DFT results

| Formula | Symmetry | System | Method | Remark | Result |
|---|---|---|---|---|---|
| NaCdAsO4 | I-4 | on the lattice of NaZnAsO4 | LDA | - | mh* (harmonic average over directions) 2.295 m_0 |
| W3MoS8 | Imm2 | at 2 GPa | rev-vdW-DF2 | - | mh* (harmonic average over directions) 0.647 m_0 |
| VOBr3 | Aem2 | - | MS1 | doubtful | mh* (harmonic average over directions) 1.996 m_0 |
| GaAlPAs | P3m1 | +3% biaxial strain in the (0001) plane, other dimensions held | PBEsol | - | mh* (harmonic average over directions) 0.171 m_0; strain energy per atom 21.33 meV atom⁻¹; ⟨σ∥⟩ (tension positive) 5.106 GPa |
| RbAlP | C2/m | +1.6% uniaxial strain along [010], other dimensions held | TASK | - | mh* (harmonic average over directions) 0.550 m_0 |
| C3H7PO2 | P-1 | at 2 GPa | rVV10 | - | mh* (harmonic average over directions) 1.865 m_0 |
| Nb2O5 | P-1 | - | LDA | doubtful | mh* (harmonic average over directions) 3.008 m_0 |
| Se2S | P1 | - | HSE06+D3 | doubtful | mh* (harmonic average over directions) 1.359 m_0 |
| BiInS3 | Cmc2_1 | - | TASK | - | mh* (harmonic average over directions) 0.848 m_0; median energy of optical transitions 5.305 eV |
| C22H18O2 | P-1 | at 2 GPa | r²SCAN+D3(BJ) | doubtful | mh* (harmonic average over directions) 3.241 m_0 |
| MoW3S7Te | P3m1 | - | SCAN+rVV10 | - | mh* (harmonic average over directions) 1.440 m_0 |
| Cs2MnF4 | I4/mmm | - | LDA | not the ground state | mh* (harmonic average over directions) 1.164 m_0; largest on-site spin moment 4.527 Bohr magnetons |
| ScGa2YN4 | Pmm2 | - | WC | - | mh* (harmonic average over directions) 2.140 m_0 |
| N2S3O | Cc | - | rev-vdW-DF2 | doubtful | mh* (harmonic average over directions) 4.063 m_0 |
| In3Al2PSb4 | C2 | +1.5% biaxial strain in the (001) plane | r2SCAN | - | mh* (harmonic average over directions) 0.112 m_0; strain energy per atom 3.951 meV atom⁻¹; ⟨σ∥⟩ (tension positive) 1.367 GPa |
| C6H18BGaO | P2_1/c | - | rev-vdW-DF2 | doubtful | mh* (harmonic average over directions) 4.229 m_0 |